{"formula": "isolated neutral Lu–Os diatomic system", "case": "zero of energy at infinitely separated atoms, lowest electronic state obtained", "xc": "scalar-relativistic PBE0", "remark": "not checked against measurements; lacks spin-orbit coupling, which matters here", "V(r = 1.1 Å) [eV]": 154.2, "V(r = 1.2 Å) [eV]": 91.93, "V(r = 1.3 Å) [eV]": 54.15, "V(r = 1.4 Å) [eV]": 30.97, "V(r = 1.5 Å) [eV]": 16.80, "V(r = 1.6 Å) [eV]": 8.287}